Calculated properties

Task: estimate the r2SCAN+rVV10 result for CdGeSe3 in C222.
Answer: mass density 5.15 g/cm3, decomposition energy ΔEd (compound minus competing phases) 25 meV/atom and cohesive energy 3.15 eV per atom

Q: What does DFT-r2SCAN give for CoOs2As4P2 in P-1, triclinic?
A: The mass density is 9.41 g/cm3, the decomposition energy ΔEd (compound minus competing phases) is 33 meV/atom and the cohesive energy is 4.72 eV per atom.

Q: What does DFT-r2SCAN give for Li2Al2GeP4 in I222, orthorhombic?
A: The mass density is 2.57 g/cm3 and the cohesive energy is 3.63 eV per atom.

Q: What does DFT-r2SCAN give for La4O4(SeO3)Se in P-1, triclinic?
A: The mass density is 5.91 g/cm3, the decomposition energy ΔEd (compound minus competing phases) is 30 meV/atom and the cohesive energy is 6.11 eV per atom.